Calculated properties

At the r2SCAN+rVV10 with HSE06 band edges level, S_Mo in orthorhombic WMoS4 (Amm2) shows a transition level above valence band (0/-1) of 0.81 eV, a transition level below conduction band (0/-1) of 0.72 eV, a transition level above valence band (-1/-2) of 1.37 eV and a transition level below conduction band (-1/-2) of 0.16 eV. At the HSE06 level, V_F in trigonal AgMgGaF6 (P-31c) shows a transition level above valence band (+1/-1) of 3.04 eV and a transition level below conduction band (+1/-1) of 1.52 eV. At the r2SCAN with HSE06 band edges level, F vacancy in YSnF7 (P21/c) (site 4e at 0.48 0.23 0.36) shows a transition level above valence band (+1/0) of 5.07 eV, a transition level below conduction band (+1/0) of 2.60 eV, a transition level above valence band (0/-1) of 5.28 eV and a transition level below conduction band (0/-1) of 2.38 eV. According to HSE06, Mg_La in bixbyite lanthanum oxide (site 8a at 0 0 0) (remark: further charges may be stable) has a transition level above valence band (+2/+1) of 0.65 eV, a transition level below conduction band (+2/+1) of 4.29 eV, a transition level above valence band (+1/-1) of 1.34 eV and a transition level below conduction band (+1/-1) of 3.60 eV. According to HSE06, interstitial Ti in TiO2-II (Pbcn) (remark: further charges may be stable) has a transition level above valence band (+4/+3) of 3.15 eV, a transition level below conduction band (+4/+3) of 1.04 eV, a transition level above valence band (+3/+2) of 3.36 eV, a transition level below conduction band (+3/+2) of 0.83 eV, a transition level above valence band (+2/+1) of 3.57 eV and a transition level below conduction band (+2/+1) of 0.62 eV. At the r²SCAN level, Si on Zr's site next to Sr on Zr's site in monoclinic ZrO2 (P21/c) (remark: the host may rearrange around Si_Zr–Sr_Zr(0)) shows a transition level above valence band (0/-2) of 0.89 eV. At the HSE06 level, H_i in orthorhombic Cd2ZnSe2S (Cmc21) shows a transition level above valence band (+1/-1) of 1.81 eV and a transition level below conduction band (+1/-1) of 0.21 eV. According to DD-RSH-CAM, H_i in cubic In3AlAs4 (P-43m) has a transition level above valence band (+1/-1) of 1.01 eV and a transition level below conduction band (+1/-1) of 0.14 eV.